Simulation summary

Crystal & Symmetry & System & Functional & Ionization energy [eV] \\
\hline
RbMnCl3·2H2O & P-1 & (001) surface, ending in H over Cl, from the bulk band edges & r2SCAN+U & 5.6 \\